Simulation summary

When rutile TiO2–ZrO2 with (001) superlattice ordering (5 and 1 cation planes in turn, stress-free, space group Cmcm) is calculated with r2SCAN+rVV10 (remark: not checked against measurements; the rutile cell can't hold a distortion that may lower it), the share of O in the valence band edge is 0.98 and the share of Ti in the conduction band edge is 0.94.
We ran r2SCAN+rVV10 on perovskite SrTiO3 ((001) film at +1% biaxial strain, space group Ima2) (remark: not checked against measurements) and found that its share of O in the valence band edge is 0.98 and its share of Ti in the conduction band edge is 0.93.
We ran r2SCAN+rVV10 on rutile-type TiO2 with 1 Al and 1 Ta substituted on the Ti sublattice per 8-formula-unit cell (lowest-energy configuration found, (101) film coherently strained to MoO2, space group P1) (remark: not checked against measurements; for one orientation of the dopants) and found that its share of O in the valence band edge is 0.95, its share of Ti in the conduction band edge is 0.87, its share of Ta in the conduction band edge is 0.07 and its share of O in the conduction band edge is 0.06.
We ran r2SCAN+rVV10 on rutile TiO2 with 2 Si for Ti in 8 formula units (one quasi-random cell, stress-free, space group Cm) (remark: not checked against measurements) and found that its share of O in the valence band edge is 0.98, its share of Ti in the conduction band edge is 0.90 and its share of O in the conduction band edge is 0.08.
We ran r2SCAN+rVV10 on Ruddlesden-Popper Sr2TiO4 with 2 Al for Ti and 1 O vacancy in 4 formula units (lowest arrangement found, stress-free, space group Cmmm) (remark: not checked against measurements) and found that its share of O in the valence band edge is 0.95, its share of Sr in the valence band edge is 0.05 and its share of Ti in the conduction band edge is 0.95.
When MgO:Sr (rock salt, 2 Sr_Mg in 16 f.u.) (one quasi-random cell, stress-free, space group Fmmm) is calculated with r2SCAN+rVV10 (remark: not checked against measurements), the share of O in the valence band edge is 0.95, the share of Mg in the conduction band edge is 0.46, the share of O in the conduction band edge is 0.45 and the share of Sr in the conduction band edge is 0.09.
We ran r2SCAN+rVV10 on rutile-type TiO2 with 1 Ca and 2 Ta substituted on the Ti sublattice per 16-formula-unit cell (relaxed to zero stress, lowest-energy configuration sampled, SG P1) (remark: not checked against measurements; the rutile cell can't hold a distortion that may lower it) and found that its share of O in the valence band edge is 0.98, its share of Ti in the conduction band edge is 0.88, its share of O in the conduction band edge is 0.06 and its share of Ta in the conduction band edge is 0.06.
When Ti-site co-substituted SrTiO3 perovskite (1 Sc + 1 Nb, 4-f.u. cell) (relaxed to zero stress, lowest-energy configuration sampled, SG P1) is calculated with r2SCAN+rVV10 (remark: not checked against measurements), the share of O in the valence band edge is 0.97, the share of Ti in the conduction band edge is 0.92 and the share of O in the conduction band edge is 0.06.